Calculated properties

Calculations on orthorhombic ordered Hf0.5Zr0.5TiN (space group Cmmm) with PET-OMat-S (machine-learned potential) yield a bulk elastic modulus of 186 GPa.

With PBEsol, we obtain for orthorhombic Ni2AlAs (space group Pmc21) a bulk elastic modulus of 146 GPa.